- Bi2FeAlO6 (R3), (0001) biaxial strain, ε = +3%: mBJ (remark: not the ground state) calculated E_gap 2.10 eV
- Sn9Si7 (Cm): LDA V/N 26.6 Å³/atom
- ZrTiO4 (I-4m2), under uniaxial strain of +1% in the [110] direction: PBEsol cell parameter a 3.897 Å, c 10.11 Å, crystal density 4.393 g/cm^3, average distance from each atom to its closest neighbor 1.980 Å, shortest O–neighbor distance in the first coordination shell 1.963 Å, d_max from O to its first coordination shell 2.167 Å [experimental value: unstrained ZrTiO4 (orthorhombic, Pbcn): density = 5.15 g/cm³ (theoretical density from unit cell)]
- Zn6SeS2Te3 (P31m): SevenNet-0 (machine-learned potential) V/N 25.4 Å³/atom
- GeSi11 (P3m1): LDA orientationally averaged effective hole mass (harmonic average) 0.241 m_e
- Ca2SSe (P-6m2): r2SCAN V/N 30.0 Å³/atom
- Mn2Fe3Pt3 (Pmm2), in the Mn2Fe3Co3 lattice: PBEsol average distance from each atom to its closest neighbor 2.326 Å, mean distance between the platinum site and the 12 closest atoms 2.452 Å
- Li2AgAl (Fm-3m): LDA bulk modulus K 56 GPa
- normal spinel Mg2TiO4 (Fd-3m): PBE V/N 10.8 Å³/atom
- TaNbV2O10 (Pm): r2SCAN orientationally averaged effective hole mass (harmonic average) 2.013 m_e
- SbB2As3 (P-6m2): PBE+D3(BJ) heat of formation 0.42 eV atom⁻¹
- HfTi3O8 (Cmmm): PBE calculated E_gap 1.99 eV
- Na2SnGeCl6 (P4/mmm), at 8 GPa: PBEsol cell parameter a 4.968 Å, c 9.905 Å, crystal density 3.057 g/cm^3, average distance from each atom to its closest neighbor 2.614 Å, mean distance between the sodium site and the 12 closest atoms 3.520 Å
- In3B2N5 (R3m): r²SCAN+SOC (remark: doubtful: it includes the strain energy of another functional's geometry) heat of formation 0.12 eV atom⁻¹
- AgAlSSe (Cc), (010) biaxial strain, ε = -1.5%: PBEsol+D3(BJ) effective mass of electrons 0.17 m_e
- BiTeCl, atomically thin sheet: HSE06 calculated minimum direct band gap 2.736 eV
- Mg2MoN2Br (P-6m2): PBEsol crystal density 5.063 g/cm^3, average distance from each atom to its closest neighbor 2.207 Å, cell parameter a 3.115 Å, c 9.856 Å, mean distance between the bromine site and the 2 closest atoms 2.509 Å
- HfTiTe4 (Cmmm): r2SCAN electronic DOS in a window of about ±0.2 eV centered on the Fermi energy 0.217 states/eV per atom
- periclase (MgO), (001) biaxial strain, ε = +1%: GW (G₀W₀@PBE) calculated E_gap 7.03 eV [experimental value: unstrained MgO (NaCl type, Fm-3m): band gap = 8.0 eV]
- Pd2TeSe3 (P21): PBEsol cell parameter a 6.266 Å, cell length b 6.255 Å, c 6.281 Å, crystal density 7.790 g/cm^3, average distance from each atom to its closest neighbor 2.559 Å, ∠(a, c) of the conventional cell 91.08 deg
- CoNi2Ge6 (I4/mmm): WC+SOC electronic DOS in a window of about ±0.2 eV centered on the Fermi energy 0.411 states/eV per atom
- HfZrGe2O8 (I-4), (001) biaxial strain, ε = -4.5%: PBE lattice strain Δd/d0 of the (001) planes 4.596 %
- Mg3InAlO6 (R3m): SevenNet-l3i5 (machine-learned potential) single-crystal elastic constant C44 50.69 GPa, Poisson's ratio (Hill) 0.320, longitudinal wave speed cL in a polycrystal 7.170 km s⁻¹, aggregate shear-wave velocity VS 3.688 km s⁻¹, Debye temperature (elastic) 539.8 K
- YSc2In2N5 (Imm2): LDA (remark: without LO-TO splitting) maximum zone-center phonon frequency (no LO-TO splitting) 607 cm⁻¹